Calculated properties

At the OFR2 level, Cs$_2$RbNa$_3$As$_2$ (space group R$\bar{3}$m, #166) (remark: doubtful: the cell and its end members may not have kept one structure) shows an enthalpy of mixing ΔH$_{mix}$ from the R$\bar{3}$m end members Cs$_3$Na$_3$As$_2$ and Rb$_3$Na$_3$As$_2$ of 15.94 meV per atom.